Simulation summary

Mg$_{2}$CuSn (space group #123) by DFT-LDA => E$_{form}$ -0.10 eV per atom
YInO$_{2}$S (space group #99) by LAK => E$_{form}$ -2.57 eV per atom
Pd$_{3}$Sn$_{4}$ (space group #12) by SG4 => E$_{form}$ -0.56 eV per atom
Mg4SnSb (space group P4/mmm) by vdW-DF2 => E$_{form}$ -0.20 eV per atom
Ti$_{5}$MoAu$_{2}$ (space group #115) by HSE06 hybrid DFT => E$_{form}$ -0.30 eV per atom
In$_{3}$AlSbP$_{3}$ (space group #25) by HSE06 hybrid DFT => E$_{form}$ -0.34 eV per atom
Ag5Sn (space group R32) by r2SCAN meta-GGA => E$_{form}$ 0.01 eV per atom
AlGeO$_{3}$ (space group #162) by MACE-MPA-0 (machine-learned potential) => E$_{form}$ -2.37 eV per atom